Computed values

Task: estimate the r²SCAN on HSE06 geometries result for Si replacing Hf complexed with Y replacing Hf in orthorhombic HfO₂ in #29 (q = 0, S = 1/2, approximately C1 symmetry) (remark: a lower, rearranged state exists; the electron may be partly the host's own).
Answer: combined contribution of all hafnium atoms to the net spin magnetisation -0.03 electrons, combined contribution of all oxygen atoms to the net spin magnetisation 1.03 electrons, combined contribution of all silicon atoms to the net spin magnetisation 0.00 electrons and combined contribution of all yttrium atoms to the net spin magnetisation 0.00 electrons

Q: What does r²SCAN on HSE06 geometries give for La on Hf's site next to Si on Hf's site in HfZrO4 in Pc (polar orthorhombic phase, Hf and Zr in alternate (001) planes, charge 0, spin 1/2, about C1 symmetry) (remark: a lower, rearranged state exists)?
A: The combined contribution of all hafnium atoms to the net spin magnetisation is -0.01 electrons, the combined contribution of all lanthanum atoms to the net spin magnetisation is 0.01 electrons, the combined contribution of all oxygen atoms to the net spin magnetisation is 1.01 electrons, the combined contribution of all silicon atoms to the net spin magnetisation is 0.00 electrons and the combined contribution of all zirconium atoms to the net spin magnetisation is -0.01 electrons.

Q: What does DD-PBE0 on HSE06 geometries give for Sn on Hf's site in HfSiO4 in I41/amd (charge -1, spin 1/2, about D2d symmetry) (remark: this charge is never the stable one)?
A: The combined contribution of all hafnium atoms to the net spin magnetisation is 0.01 electrons, the combined contribution of all oxygen atoms to the net spin magnetisation is 0.51 electrons, the combined contribution of all silicon atoms to the net spin magnetisation is 0.03 electrons and the combined contribution of all tin atoms to the net spin magnetisation is 0.45 electrons.